defect chalcopyrite Ga2MnSe4 (gap: G0W0, wavelength: 589, thickness: 500) was studied in an independent-particle absorption spectrum (r2SCAN, shifted to G0W0's gap), where its calculated absorption onset relative to the band gap equals 0.07 eV, its refractive index at a wavelength of 589 nm equals 2.60 and its birefringence Δn at 589 nm equals 0.009.

Within an independent-particle absorption spectrum (r2SCAN, shifted to HSE06's gap), CuYBaS3 [#63] (gap: HSE06, wavelength: 589, thickness: 500) is found to have a calculated absorption onset relative to the band gap of 0.64 eV, a refractive index at a wavelength of 589 nm of 2.54 and a birefringence Δn at 589 nm of 0.084.

Sn3Sr14As12 [#146] (gap: HSE06, wavelength: 589, thickness: 500) was studied in an independent-particle absorption spectrum (r2SCAN, shifted to HSE06's gap), where its calculated absorption onset relative to the band gap equals 0.05 eV, its refractive index at a wavelength of 589 nm equals 3.91 and its birefringence Δn at 589 nm equals 0.721.

Sr3Ga2N4 [Pnna] (gap: HSE06, wavelength: 589, thickness: 500) was studied in an independent-particle absorption spectrum (r2SCAN, shifted to HSE06's gap), where its calculated absorption onset relative to the band gap equals 0.12 eV, its refractive index at a wavelength of 589 nm equals 2.41 and its birefringence Δn at 589 nm equals 0.081.

ZnAg2SiTe4 [#82] (gap: HSE06, wavelength: 589, thickness: 500) was studied in an independent-particle absorption spectrum (r2SCAN, shifted to HSE06's gap), where its calculated absorption onset relative to the band gap equals 0.16 eV, its refractive index at a wavelength of 589 nm equals 3.58 and its birefringence Δn at 589 nm equals 0.027.

Within an independent-particle absorption spectrum (r2SCAN, shifted to HSE06's gap), Zn2BaO3 [#71] (gap: HSE06, wavelength: 589, thickness: 500) is found to have a calculated absorption onset relative to the band gap of 0.62 eV, a refractive index at a wavelength of 589 nm of 2.05 and a birefringence Δn at 589 nm of 0.011.

Within an independent-particle absorption spectrum (r2SCAN+U, shifted to HSE06's gap), Fe6ZnHgCa8Si16O48 [#5] (gap: HSE06, wavelength: 589, thickness: 500) is found to have a calculated absorption onset relative to the band gap of 1.52 eV, a refractive index at a wavelength of 589 nm of 1.77 and a birefringence Δn at 589 nm of 0.030.

Cd15Hg8Mg8PbSe32 [#81] (gap: own, wavelength: 589, thickness: 500) was studied in r2SCAN meta-GGA, where its calculated absorption onset relative to the band gap equals 0.64 eV, its calculated Kane energy at the minimum direct band gap equals 0.00 eV, its refractive index at a wavelength of 589 nm equals 2.79 and its birefringence Δn at 589 nm equals 0.007.

GaCsS2-mC16 (gap: HSE06, wavelength: 589, thickness: 500) was studied in an independent-particle absorption spectrum (r2SCAN, shifted to HSE06's gap), where its calculated absorption onset relative to the band gap equals 0.24 eV, its refractive index at a wavelength of 589 nm equals 2.01 and its birefringence Δn at 589 nm equals 0.121.